First-principles data

| Crystal | Space group | Case | Method | Remark | net magnetization [μB per atom] | experimental value |
|---|---|---|---|---|---|---|
| MgCu2VTe4 | I-42m | on the lattice of MgCu2SnTe4 | r2SCAN+rVV10 | - | 0.13 | - |
| Ni4Au | R-3m, no. 166 | P = 2 GPa | DFT (PBEsol) | - | 0.47 | - |
| FeNi3 | I4/mmm, no. 139 | - | OFR2 | - | 1.17 | FeNi3 (Cu3Au type, Pm-3m): saturation moment per atom = 1.2 μB (0 K, ordered state) |
| FeNi2Se4 | C2/m, no. 12 | - | DFT (r2SCAN) | doubtful | 0.25 | - |
| Nd3PbN | Pm-3m, no. 221 | - | LDA+U | - | 1.91 | - |
| HfV2S4Se2 | P-3m1 | on the lattice of HfZr2S4Se2 | rVV10 | - | 0.24 | - |
| GdGa3O6 | R3 | +2.4% uniaxial strain along [0001], other dimensions held | hybrid DFT (HSE06) | - | 0.70 | - |
| YCuMnGe2 | I-4m2 | - | DFT (LDA) | - | 0.56 | - |
| Fe3CoNi2 | P4/mmm, no. 123 | - | LDA+SOC | - | 1.54 | - |
| Ba2Ag2CoO2Se2 | I4/mmm, no. 139 | - | hybrid DFT (HSE06) | - | 0.33 | - |
| Ba2CrNbO6 | Fm-3m, no. 225 | - | r2SCAN+SOC | not the ground state | 0.30 | - |
| VRh | Pm-3m | on the lattice of VCo | AM05 | - | 0.62 | - |
| Mn3Ag3O4 | R-3m, no. 166 | - | hybrid DFT (HSE06) | not the ground state | 1.40 | - |
| Sr2ZnCuO4 | Amm2 | - | hybrid DFT (HSE06) | - | 0.12 | - |
| BaCoNiSb2 | I-4m2, no. 119 | - | DFT (LDA) | - | 0.14 | - |
| ScCo2Hf | Fm-3m, no. 225 | - | v2-sregTM | - | 0.29 | - |
| VRhSb | F-43m | at 2.5 GPa | TM | - | 0.33 | - |
| L12 MnNi3 | Pm-3m | +1% uniaxial strain along [110] | optB88-vdW | - | 1.19 | unstrained MnNi3 (Cu3Au type (L1_2), Pm-3m): saturation moment per atom = 1.02 μB |
| Ca4Pt2FeNiN2 | I4/mmm | +0.8% biaxial strain in the (001) plane | DFT (r2SCAN) | - | 0.20 | - |
| SiRu2O6 | P-31m, no. 162 | - | HSEsol | - | 0.24 | - |
| Mn3Mo | Immm, no. 71 | under biaxial strain of -1.6% in the (001) plane | DFT (PBEsol) | - | 0.77 | - |
| RhNiP | F-43m | on the lattice of CuNiP | DFT (PBEsol) | - | 0.00 | - |
| MnRu2Bi | Fm-3m | - | optB86b-vdW+SOC | - | 1.01 | - |
| CoTaO3 | R-3, no. 148 | keeping the CoVO3 lattice | BLYP | - | 0.40 | - |
| Ba2ZnCuP2 | P-6m2, no. 187 | - | DFT (r2SCAN) | - | 0.07 | - |
| Heusler HfCo2Ga | - | -3% [111] uniaxial strain | revTPSS | - | 0.25 | unstrained HfCo2Ga (Fm-3m): saturation moment per atom = 0.135 μB (at 4.2 or 5 K) |
| Cd2Fe3Si | R-3m, no. 166 | +2.4% (0001) biaxial strain, out-of-plane dimension fixed | WC | - | 1.06 | - |
| 2H-VS2 | P63/mmc | - | r2SCAN+rVV10 | - | 0.32 | - |
| V2CoC | R3m, no. 160 | keeping the V2IrC lattice | DFT (PBEsol) | - | 0.15 | - |
| SnMn2S6 | P-3m1, no. 164 | - | DFT (r2SCAN) | - | 0.67 | - |
| Mn3Ga2Al | Cmmm, no. 65 | shear strain of +3% between the [010] and [001] directions | r2SCAN+rVV10 | - | 1.38 | - |
| Pt3Ni2Au | P4/mmm | at 5 GPa | DFT (r2SCAN) | - | 0.48 | - |